First-principles data

We ran PET-OMat-S (machine-learned potential) on monoclinic InGaTeS [No. 8] (Cm ordering, 50% unlike pairs) (remark: doubtful: it includes the strain energy of another functional's geometry) and found that its energy difference ΔE with respect to the Pm arrangement having 100% dissimilar-atom pairs is 26.62 meV/atom.